According to r2SCAN meta-GGA, tantalum trialuminide in I4/mmm (D0₂₂, ideal tension in [101], relaxed transverse and shear stresses) has a transverse strain (along [010], at 1% tensile strain) of -0.2 %, a transverse strain (along [010], at 2.5% tensile strain) of -0.5 %, a transverse strain (along [010], at 5% tensile strain) of -1.1 %, a transverse strain (along [010], at 7.5% tensile strain) of -1.7 %, a transverse strain (along [010], at 10% tensile strain) of -2.4 % and a transverse strain (along [010], at 12.5% tensile strain) of -3.3 %.